orthorhombic InTeS [Cmcm, #63], (110) slab, 11.3 Å slab by HSE (remark: doubtful: it includes the strain energy of another functional's geometry) → surface energy 0.5 J/m²
orthorhombic W3TaS6Se2 [Pmm2, #25], Br-on-Se substitution, on 1 of 4 sublattice sites by r2SCAN+D3(BJ) → density of states within about 0.4 eV of the Fermi level 0.154 states/eV per atom